First-principles data

Compound	Space group	Functional	Remark	Result	measured
BaAu(SeO₃)₂	C2/c, no. 15	r2SCAN	-	calculated minimum direct energy gap 1.07 eV; calculated band gap including spin-orbit coupling 0.99 eV	-
Li₃Mn₂US₆	C2/m, no. 12	HSE06	-	calculated minimum direct energy gap 2.13 eV	-
C₁₂H₃₂Se₂Si₄	P1̄, no. 2	HSE06	-	calculated minimum direct energy gap 4.73 eV; calculated band gap including spin-orbit coupling 4.52 eV	-
BaGeTe₂	C2/c, no. 15	HSE06	-	calculated minimum direct energy gap 2.20 eV; calculated band gap including spin-orbit coupling 1.94 eV; calculated direct band gap with SOC 2.14 eV	-
PbUSn₂S₆	R3, no. 146	r²SCAN+rVV10	-	calculated minimum direct energy gap 0.61 eV; calculated band gap including spin-orbit coupling 0.36 eV	-
K₂HgSnI₄	C2/m, no. 12	r²SCAN+rVV10	-	calculated minimum direct energy gap 2.34 eV; calculated band gap including spin-orbit coupling 2.07 eV	-
Mg₃As₂ (magnesium arsenide)	P4₂/nmc, no. 137	r2SCAN	-	calculated minimum direct energy gap 1.72 eV	Mg3As2 (cubic, Ia-3): band gap = 2.6 eV
V₃O₂F₆	P1̄, no. 2	HSE06	-	calculated minimum direct energy gap 2.25 eV	-
K₃Na₃CoF₈	R3̄m, no. 166	HSE06	-	calculated minimum direct energy gap 5.09 eV	-
LiInNpBr₆	P3̄1c, no. 163	HSE06	-	calculated minimum direct energy gap 1.57 eV	-
Rb₂Ni₃S₄	P6₃/mmc, no. 194	HSE06	-	calculated minimum direct energy gap 2.57 eV; calculated band gap including spin-orbit coupling 2.29 eV	-
BaAgScTe₂Se	Cmcm, no. 63	HSE06	-	calculated minimum direct energy gap 1.60 eV; calculated band gap including spin-orbit coupling 1.04 eV; calculated direct band gap with SOC 1.41 eV	-
NaTl2ScI6	R3	r²SCAN+rVV10	-	calculated minimum direct energy gap 2.51 eV; calculated band gap including spin-orbit coupling 2.21 eV	-
CsNi(SeO₄)₂	R3̄, no. 148	r²SCAN+U	-	calculated minimum direct energy gap 0.87 eV	-
Sc(OH)Br2·5H2O	P-1	HSE06	-	calculated minimum direct energy gap 5.58 eV; calculated band gap including spin-orbit coupling 5.50 eV	-
RbSm₂CuS₄	Cmcm, no. 63	HSE06	4f levels left out	calculated minimum direct energy gap 1.97 eV	-